DFT results

| Crystal | System | Functional | Remark | E_th (thermochemical, 0 K) [eV] |
|---|---|---|---|---|
| the gas-phase dissociative ionization e⁻ + Ir(EtCp)(CO) → Ir(EtCp)⁺ + CO + 2 e⁻ | - | PBE0-D3(BJ)//ωB97X-D3(BJ) | not checked against measurements; a ground state's spin is unsure | 9.37 |
| Br⁺ fragment ion production via e⁻ + SnBr₃I → SnBr₂I + Br⁺ + 2e⁻ in the gas phase | - | B2GP-PLYP-D3(BJ)//ωB97X-D3(BJ) | not checked against measurements | 14.56 |
| the gas-phase dissociative electron attachment e⁻ + GeHI → GeH + I⁻ | - | PBE0-D3(BJ)//ωB97X-D3(BJ) | not checked against measurements | -0.09 |
| the gas-phase dissociative electron attachment e⁻ + HfMe(OMe) → HfMe + OCH3⁻ | - | PBE0-D3(BJ)//ωB97X-D3(BJ) | not checked against measurements | 3.60 |
| gas-phase dissociative electron attachment e⁻ + Zr(iPr)Cl3 → ZrCl3⁻ + iPr | - | B2GP-PLYP-D3(BJ)//ωB97X-D3(BJ) | not checked against measurements; a ground state's spin is unsure; spin-contaminated | 1.45 |
| Si⁺ fragment ion production via e⁻ + HNSi → NH + Si⁺ + 2e⁻ in the gas phase | parent molecule: iminosilylene | r2SCAN-D4//ωB97X-D3(BJ) | not checked against measurements | 14.60 |
| H⁺ fragment ion production via e⁻ + GeH₂(C₂H₄) → GeH(C₂H₄) + H⁺ + 2e⁻ in the gas phase | - | r2SCAN-D4//ωB97X-D3(BJ) | not checked against measurements | 16.42 |
| F⁺ fragment ion production via e⁻ + OsO₂F₂ → OsO₂F + F⁺ + 2e⁻ in the gas phase | - | PBE0-D3(BJ)//ωB97X-D3(BJ) | not checked against measurements | 20.78 |